Sn₃Zn₆Sr₂ (P6̄2m)
functional: r2SCAN meta-GGA
average partial charge on strontium by Bader partitioning: 1.38 e
average partial charge on zinc by Bader partitioning: -0.06 e
average partial charge on tin by Bader partitioning: -0.79 e

RhKAs₂O₇ (P1̄)
functional: r2SCAN meta-GGA
average partial charge on potassium by Bader partitioning: 0.89 e
average partial charge on rhodium by Bader partitioning: 1.54 e
average partial charge on arsenic by Bader partitioning: 2.77 e
average partial charge on oxygen by Bader partitioning: -1.14 e